Calculated properties

1. Pd<sub>3</sub>ZnO<sub>6</sub> [Cmmm]: PET-OMat-S (machine-learned potential) Voigt–Reuss–Hill shear modulus 60.46 GPa, isotropic Young's modulus in the Voigt–Reuss–Hill (VRH) scheme 162.3 GPa, Poisson's ratio (Voigt–Reuss–Hill average) 0.343, longitudinal sound speed in the polycrystalline material 5.988 km s⁻¹, transverse elastic wave velocity in the polycrystal 2.930 km s⁻¹, elastic Debye temperature θ<sub>D</sub> 436.2 K